Simulation summary

Task: estimate the PBE result for CoSi (cobalt monosilicide) [F-43m].
Answer: electronic density of states near the Fermi level (within about 0.2 eV) 0.526 states/eV per atom and total energy with respect to the P213 structure 979.0 meV per atom

Task: estimate the LDA result for InVTe4 [P2/m].
Answer: electronic density of states near the Fermi level (within about 0.2 eV) 0.788 states/eV per atom and largest on-site spin moment 0.000 μ_B

Q: What does r²SCAN give for the Ti-Ni-Cu-Cd compound TiNiCuCd [P4mm]?
A: The electronic density of states near the Fermi level (within about 0.2 eV) is 0.427 states/eV per atom and the average electron speed at the Fermi level is 4.545 10⁵ m/s.

Q: What does PBEsol give for the Ti-Co-Ni-Al compound TiCoNi₂Al₄ [Pm] (lattice parameters set to TiCoNi₂Si₄ values)?
A: The electronic density of states near the Fermi level (within about 0.2 eV) is 0.571 states/eV per atom.

Q: What does PBEsol give for the Ru-Rh-Co compound Ru₂Rh₃Co₃ [P3m1] (ε_biax = +1% in the (0001) plane)?
A: The electronic density of states near the Fermi level (within about 0.2 eV) is 1.259 states/eV per atom, the spin polarisation near the Fermi level is -22.27 %, the largest on-site spin moment is 1.827 μ_B, the E(ε) − E(0) is 4.245 meV per atom and the ⟨σ∥⟩ (tension positive) is 5.473 GPa.

Q: What does LDA give for ruthenium cobalt silicide (RuCo₃Si₄) [R3] (ε_biax = +2% in the (0001) plane)?
A: The electronic density of states near the Fermi level (within about 0.2 eV) is 0.736 states/eV per atom and the largest on-site spin moment is 0.001 μ_B.

Q: What does WC give for iron rhodium nitride (Fe₃RhN) [Pm-3m] (ε_biax = +1.6% in the (111) plane)?
A: The electronic density of states near the Fermi level (within about 0.2 eV) is 1.185 states/eV per atom, the spin polarisation near the Fermi level is -9.19 % and the largest on-site spin moment is 2.140 μ_B.

Q: What does revPBE give for Cu₂Se (copper(I) selenide) [Cmcm]?
A: The electronic density of states near the Fermi level (within about 0.2 eV) is 0.055 states/eV per atom.

Task: estimate the AM05 result for Cu2Pt [Immm].
Answer: electronic density of states near the Fermi level (within about 0.2 eV) 0.419 states/eV per atom and average electron speed at the Fermi level 6.411 10⁵ m/s

Q: What does PBE give for cubic Laves phase TaCr₂?
A: The electronic density of states near the Fermi level (within about 0.2 eV) is 0.946 states/eV per atom.

Q: What does PBEsol give for hafnium tungsten carbide (Hf₄WC₅) [R-3m] (ε_biax = -0.5% in the (0001) plane)?
A: The electronic density of states near the Fermi level (within about 0.2 eV) is 0.199 states/eV per atom, the E(ε) − E(0) is 0.969 meV per atom and the ⟨σ∥⟩ (tension positive) is -2.863 GPa.

Measurements on AuCd (Pm-3m) find a C11 of 90.3 GPa (bcc, ordered, single crystal), a C12 of 82.9 GPa (bcc, single crystal, ordered) and a C44 of 43.9 GPa (bcc, single crystal, ordered).
Task: estimate the PBEsol result for CsCl-type AuCd.
Answer: electronic density of states near the Fermi level (within about 0.2 eV) 0.253 states/eV per atom, average electron speed at the Fermi level 14.96 10⁵ m/s, stiffness matrix element C11 115.2 GPa, stiffness matrix element C12 120.9 GPa and stiffness matrix element C44 53.35 GPa

Task: estimate the PBE+D3(BJ) result for silver antimonide (Ag₃Sb) [P-6m2].
Answer: electronic density of states near the Fermi level (within about 0.2 eV) 0.338 states/eV per atom and average electron speed at the Fermi level 9.970 10⁵ m/s

Task: estimate the LDA result for ordered Si₂.₅Ge₀.₅C₂ [Imm2] (ε_biax = -0.75% in the (001) plane).
Answer: electronic density of states near the Fermi level (within about 0.2 eV) 0.085 states/eV per atom

Q: What does r²SCAN give for strontium lead niobium oxide (Sr₂PbNbO₆) [Fm-3m]?
A: The electronic density of states near the Fermi level (within about 0.2 eV) is 0.179 states/eV per atom.

Task: estimate the AM05 result for NiGe (nickel germanide) [P6/mmm].
Answer: electronic density of states near the Fermi level (within about 0.2 eV) 0.619 states/eV per atom